[r2SCAN] Cu3YS3 in Pnma: ρ = 5.19 g/cm^3, formation energy with respect to competing phases = 65 meV/atom, crystal binding energy relative to isolated atoms = 4.47 eV per atom; vs measured: Cu3YS3 (trigonal, P-3): density 4.9 g/cm³ (X-ray)
[HSE06] BiAlO3 in R-3: calculated VBM–CBM gap = 4.13 eV
[r2SCAN+rVV10] Bi2S in P-3m1: magnetization M = 0.00 μB/atom
[r2SCAN+rVV10] C-type scandia: formation energy = -3.91 eV per atom; vs measured: formation enthalpy -1906 kJ/mol (C-type)
[RPBE] Zn3Ba5O(001) in P4/mmm (remark: relaxed again to a volume 11% larger than its try's): DFT (RPBE) adsorption energy for N* = -0.56 eV
[r2SCAN+rVV10] Mg5Bi2Te2 in P42/nmc: magnetization M = 0.00 μB/atom
[r2SCAN+rVV10] NbCrCoNiO6 in R3: B0 = 219 GPa
[r2SCAN] TaZnN2 in R3m (remark: the magnetic order is undecided): magnetization M = 0.18 μB/atom
[r2SCAN] CuTa16Ge4C8Se8 in P63/mmc: formation energy = -0.70 eV per atom
[HSE06] RbKCaSnO4 in I-4: calculated minimum direct band gap = 4.36 eV, ρ = 3.62 g/cm^3, formation energy with respect to competing phases = 38 meV/atom
[r2SCAN] Li2ZnMo2O8 in R3: ρ = 3.38 g/cm^3, formation energy with respect to competing phases = 42 meV/atom, crystal binding energy relative to isolated atoms = 5.10 eV per atom
[r2SCAN+rVV10] NaCdIn2(PO4)3 in C2/c: B0 = 93 GPa
[a fit to the RPA's screening (on r2SCAN's bands)] Rb2ZnSiH6 in P63mc: range-separation parameter of the model dielectric function = 1.11 Å⁻¹
[PBEsol] PtNi3N(111) in Pm-3m, NM calculation: E_surf = 2.01 J m-2
[r2SCAN+rVV10] TiCs2Te3 in C2/m: ρ = 4.28 g/cm^3, formation energy with respect to competing phases = 22 meV/atom, crystal binding energy relative to isolated atoms = 3.46 eV per atom
[r2SCAN] Be3ZnLiAsTe3 in P3m1: calculated minimum direct band gap = 1.92 eV, calculated band-gap energy (incl. SOC) = 1.66 eV